Compound; Symmetry; Theory; Shear modulus [GPa]; Young's modulus [GPa]
barium holmium silver telluride BaHoAgTe₃; Cmcm; r²SCAN; 19; 49
magnesium cadmium telluride MgCd₃Te₄; P-43m; r²SCAN; 14; 37